Within r2SCAN, an O atom (neighbours Zn at 2.12 Å (which has 4 O), In at 2.12 Å (4 O), In at 2.14 Å (4 O), In at 2.18 Å (6 O); 1.92 Å from the defect) at an O vacancy holding one H (charge +1; as H on metal; the missing O was bonded to 3 In and 1 Zn; nearest metals In at 2.1 Å, In at 2.2 Å, Zn at 2.2 Å, In at 2.4 Å and Ga at 2.9 Å) in amorphous indium gallium zinc oxide with an atomic ratio of In:Ga:Zn = 3:1:1 (remark: not checked against measurements; a learned potential made the glass; without the cell's charged background, about 0.2 eV higher per unit of positive charge; with the core hole its sign may differ) is found to have an O 1s BE shift (initial state only) vs. mean O BE of the defect-free film of 0.16 eV and an O 1s binding energy shift in the initial-state approximation, relative to the same atom without the defect of 0.73 eV.

Within rev-vdW-DF2, CH3CHCH3* → CH3CCH3* + H* on the Ni/Si-terminated NiSi(010) surface (lattice parameters b < a < c) (remark: not checked against measurements) is found to have a reaction energy relative to isolated adsorbed species, without coadsorbate interactions of -0.02 eV.

An ordered monolayer of the sulfonic acid C4H10O3S (R-SO3H → RSO3* + H*, R = butyl, H* on a surface anion) on clean RuO2(110) (5.1 molecules per nm², 2 per cell) was studied in r2SCAN+rVV10 on rev-vdW-DF2 geometries (remark: not checked against measurements; r2SCAN+rVV10's magnetism here may be an artefact), where its work function of the bare surface equals 5.61 eV.

Within a mean-field microkinetic model on optB88-vdW//rev-vdW-DF2 (worse than guessing on published processes), the thermal ALD cycle Pt(CH2CHCH2)2 / purge / CH3CH2OH / purge for Pt on Pt(111) (doses: 10 Pa for 2 s then 100 Pa for 10 s, with 5 s purges) (remark: this model missed its lab check; the precursor already loosens a ligand as it lands; the model has no sink for the precursor's carbon, so any that stays limits growth; unlimited, CVD-like growth from an endless supply of gas, with solid C favoured) is found to have a net Pt deposition per ALD cycle at 100 °C of 92 atoms/nm², a net Pt deposition per ALD cycle at 200 °C of 7400 atoms/nm², a net Pt deposition per ALD cycle at 300 °C of 5.3 atoms/nm² and a net Pt deposition per ALD cycle at 400 °C of 78 atoms/nm².

The band of the antisymmetric N-C stretch of CH3 bonded to N (2 modes per cell) at the reacting site before the step N-Hf(NH2)(NMe2)2* + NH3 → N-Hf(NH2)2(NMe2)* + HNMe2 (earlier: Hf(NMe2)4 binds at N-H and loses NMe2 as HNMe2, then NH3 replaces the grafted group's NMe2 with NH2, releasing HNMe2) on β-Si3N4(0001) with 6.0 NH2/nm² and 6.0 NH/nm² (1.5 nm² cell) was studied in r2SCAN+rVV10 (remark: not checked against measurements), where its integrated IR absorption intensity per cell, polarised along the surface normal equals 9.4 km/mol.

The recoil ejection of N from the surface of bare cubic TaN(100) (kick 50° from the outward normal at a random open azimuth to the N atom, which has 5 N-Ta bonds to the surface and is outermost, 0.77 nm² cell at 0 K) was studied in r2SCAN molecular dynamics (remark: not checked against measurements; r2SCAN probably overstates the slab's magnetism), where its estimated asymptotic outward kinetic energy of N for an initial recoil energy of 11.22 eV equals 0.21 eV and its estimated asymptotic outward kinetic energy of N for an initial recoil energy of 16.64 eV equals 3.10 eV.

Within HSE06, Mn on Ga's site next to interstitial H in wurtzite GaN (P63mc) (charge +1, spin 2, about Cs symmetry, nucleus: Ga with 4 N at 1.91 to 1.99 Å and 1 Mn at 2.72 Å, 2.72 Å from the atom with the most spin, mean of 2 alike) (remark: the isotropic part lacks core polarization) is found to have a Fermi contact term for ⁶⁹Ga of 7.81 MHz and an axial hyperfine coupling constant b of ⁶⁹Ga (with A∥ = a + 2b) of 0.97 MHz.

The recoil ejection of SiCl from the surface of pristine Si(100) in the p(2×2) buckled-dimer reconstruction after an uptake of 1.7 HCl nm⁻² (kick along the outward normal to the group SiCl as a whole, which has 3 Si-Si bonds to the surface and whose Si lies 1.94 Å below the highest atom, 1.18 nm² cell at 0 K, one trajectory after a recoil of 9.443 eV) was studied in r2SCAN molecular dynamics, where its strongest force attracting the SiCl species back towards the surface equals 4.69 eV/Å, its outward normal displacement Δz of SiCl at the force maximum equals 1.09 angstrom, its angle between the SiCl velocity and the surface normal at the moment of escape equals 44 deg, its in-plane COM kinetic energy of the outgoing SiCl as it escapes the surface equals 0.28 eV, its rovibrational kinetic energy of SiCl as it clears the surface equals 0.46 eV and its slab kinetic energy as SiCl clears the surface equals 0.95 eV.

Within RPBE on r2SCAN geometries, vacancy-mediated migration of lithium in tungsten hemicarbide (P-31m) (on W's site, paired with a vacancy of W) (remark: the same calculation in r2SCAN missed its lab check) is found to have an Ea for diffusion at constant cv of 2.99 eV.

The band of the antisymmetric C-H stretch of CH3 bonded to N (the lower in wavenumber of 2 such; 5 modes per cell) at the reacting site after the step O-SiMe3* + ZrCp(NMe2)3 → O-Zr(C5H5)(NMe2)2* + SiMe3(NMe2) (earlier: SiMe3(NMe2) binds at O-H and loses NMe2 as HNMe2) on α-cristobalite SiO2(101) surface with 4.9 single silanol groups per nm² (1.6 nm² cell) was studied in r2SCAN+rVV10 (remark: not checked against measurements; the product may have lower forms), where its integrated IR absorption intensity per cell, polarised along the surface normal equals 50 km/mol.

Al diffusion along the Σ19 (116)[1-10] symmetric tilt grain boundary in bcc Mo was studied in RPBE (remark: the same calculation in r2SCAN missed its lab check; may depend on the cell's width; a lower path may exist), where its Em of the substitutional Al–Mo vacancy pair along [33-1] equals 2.43 eV.

Within HSE06 on r2SCAN geometries, a Ga atom (bonded to 5 O; 2.94 Å from the defect) at interstitial H (charge -1; as a hydroxyl; nearest metals Zn at 2.3 Å, Zn at 2.4 Å, Ga at 2.6 Å, Zn at 2.9 Å and Ga at 2.9 Å) in amorphous Ga-Zn oxide (Ga:Zn = 1:1) (remark: such values missed their lab check; a learned potential made the glass; metals trap two of the electrons; includes a lasting rearrangement of the glass) is found to have a ⁷¹Ga quadrupolar coupling constant C_Q of 15.2 MHz.

the loss of one O atom from adsorbed CH3O to the Rh(100) surface, leaving CH3* and O* was studied in rev-vdW-DF2 (remark: this method missed its lab check), where its intrinsic activation energy of the surface step, from the adsorbed reactant equals 1.45 eV.

Within r2SCAN with half a core hole, an O atom (neighbours Ga at 1.97 Å (which has 4 O), Ga at 1.99 Å (4 O), Zn at 2.11 Å (4 O), In at 2.30 Å (6 O); 2.21 Å from the defect) at an O vacancy (charge +2; the missing O was bonded to 1 In, 1 Ga and 1 Zn; nearest metals Ga at 2.1 Å, Zn at 2.1 Å, In at 2.3 Å, In at 3.7 Å and In at 3.8 Å) in amorphous indium gallium zinc oxide with an atomic ratio of In:Ga:Zn = 2:1:1 (1 eV broadening, energy scale calibrated to ZnO's measured peak) (remark: not checked against measurements; a learned potential made the glass) is found to have a maximum cross-section σ_max of the 1st of 3 O K-edge absorption peaks of 1.68 Mb, an O K-edge absorption cross section at the 2nd of 3 peaks of 0.74 Mb and an O K-edge XANES peak cross-section (peak 3 of 3) of 0.61 Mb.

Zn on Al's site in Ti2AlN (P63/mmc) was studied in r2SCAN, where its net Bader charge of zinc equals -1.05 e, its magnetic moment on the Zn atom equals 0 Bohr magnetons, its Ω_rel equals 0.1 Å³, its nearest Zn–Ti separation equals 2.83 angstrom and its nearest Zn–Al separation equals 2.96 angstrom.

Within r2SCAN+rVV10, a T-phase (P42/nmc) HfO2 (001) film with 6 layers of metal ions and vacuum on both sides (indexed on a 3.6 × 3.6 × 5.2 Å cell, with 2 H2O taken up on each face per 25 Å² cell) (remark: not checked against measurements; the film left that phase as it relaxed, and what it became depends on the search) is found to have a slab energy in excess of the bulk crystal and free H2O at 0 K, divided by the total area of both surfaces of -0.428 J/m2 and a ΔE vs. bulk m-phase (P21/c) and free H2O at 0 K of 14.5 meV per cation.

The reaction Zn-O + HF → Zn-F + H-O of one molecule with one Zn-O bond in non-crystalline ZnSnO3 (at one 2.09 Å bond picked as typical, with the attacked Zn bonded to 5 O, and the leaving O to 2 Sn and 1 Zn at angles of 97° and 122° to the bond) was studied in PBE0-D3(BJ) on r2SCAN+rVV10 geometries (remark: a learned potential made the glass), where its computed E_LUMO − E_HOMO at Γ for the starting cell without the molecule equals 3.16 eV.

Within r2SCAN+rVV10, the reaction Ga-O + H2 → Ga-H + H-O of one molecule with one Ga-O bond in non-crystalline Ga2O3 (at one 1.92 Å bond picked as typical, with the attacked Ga bonded to 5 O, and the leaving O to 3 Ga at angles of 113° and 115° to the bond) (remark: this method missed its lab check on reaction energies; a learned potential made the glass; other bonds change too; the search is unsure in glasses with a metal; reducing the cations instead may be far more favourable) is found to have a ΔrE relative to the infinitely separated molecule and glass, negative if exoergic of 1.00 eV.

ZnO:Mn (P6_3mc, N_Mn = 5.9×10²⁰ cm⁻³, substitutional on 1.39% of the Zn sublattice) (periodic array of neutral dopants, at the undoped r2SCAN lattice, no spin-orbit coupling) was studied in TASK on r2SCAN geometries (remark: not checked against measurements), where its manganese character of the conduction band edge equals 0.5 % and its minority-spin CBM minus majority-spin CBM equals 0.034 eV.

the vapor-phase ligand metathesis of SiBr4 with AlI3 giving SiBr3I and AlBrI2 was studied in r2SCAN-D4//ωB97X-D3(BJ) (remark: not checked against measurements), where its activation enthalpy at 298 K relative to the separated reactants on the singlet surface equals 70.7 kJ/mol.

the half-reaction [As(C6H4O2)(OH)4]⁻(aq) + 2 H⁺(aq) + 2 e⁻ → [AsO(C6H4O2)]⁻(aq) + 3 H2O (ligand, in any protonation state: catecholate) was studied in LC-ωPBE-D3(BJ)/SMD//B3LYP-D4 with no outer waters (remark: the same calculation in ωB97M-V/SMD missed its lab check; the method's mean absolute error on like measurements is 0.44 V), where its E° vs SHE equals 0.41 V.

Within r2SCAN, Cd on In's site next to interstitial H in zinc-blende InP (F-43m) (charge 0, C3v symmetry, atom: the defect's H, with 1 P and 1 Cd as neighbours) is found to have an ωE (stiffest axis, all other atoms clamped) of 2370 cm-1, a ν̃_E (intermediate-stiffness axis, all other atoms fixed) of 435 cm-1 and an Einstein wavenumber along the softest principal axis (all other atoms fixed) of 434 cm-1.

Within ωB97M-V/SMD//B3LYP-D4, TS2 of HO2⁻-mediated oxidation of the Si-Ge bond in the Si(OH)3-Ge(GeH3)3 cluster (SiGe model) in aqueous solution (3 further explicit waters, etchant at 1 mol/L, multistep oxidation; at this point: Ge-O forms, Si-Ge breaks, O-O breaks and H transfer) is found to have a WBI(Si–Ge_leaving) of 0.51, an IAO atomic charge at the Si centre of 1.71 e and a leaving Ge atom charge (IAO) of -0.24 e.

Within PBEsol on r2SCAN geometries, K(Al) in IrAl (Pm-3m) (remark: not checked against measurements; may not be converged with the cell's size) is found to have a solution energy of K relative to bulk K and bulk Al of 5.48 eV.